Q: What does DFT (PBEsol) give for Y3Fe5O12 in Ia-3d?
A: The C33 is 252 GPa, the C44 is 68.1 GPa and the C66 is 68.1 GPa.
When it is measured, the C44 is 76.6 GPa (garnet, 298 K).

Q: What does DFT (PBEsol) give for IrAs3 in Im-3?
A: The C33 is 276 GPa, the C44 is 84.7 GPa and the C66 is 84.7 GPa.